| Formula | System | Theory | Post-reaction slab LUMO (vs. vacuum, any volatile product removed) [eV] |
|---|---|---|---|
| β-Si3N4(0001) surface with 6.0 NH2/nm² and 6.0 NH/nm² | reaction N-SiH2Cl* + N → N-SiHCl* + NH (hydrogen abstraction by a radical; following N-H* + SiH2Cl2 → N-SiH2Cl* + HCl; the grafted Si is bonded to one NH of the surface), 1.50 nm² surface cell | HSE06-D3(BJ)//r²SCAN+rVV10 | -2.50 |